Computed values

According to a mean-field microkinetic model on r2SCAN+rVV10//rev-vdW-DF2 (worse than guessing on published processes), thermal ALD of Ru on Ru(0001) using Ru(acac)3 and HCOOH (doses: 10 Pa for 2 s then 100 Pa for 10 s, with 5 s purges, acac: acetylacetonate) (remark: this model missed its lab check; the model has no sink for the precursor's carbon, so any that stays limits growth; no growth of Ru, with solid C favoured; that may be false, as this functional puts deposition too far uphill) has a net Ru deposition per ALD cycle at 100 °C of 0.00 atoms/nm² and a net Ru deposition per ALD cycle at 200 °C of 0.00 atoms/nm².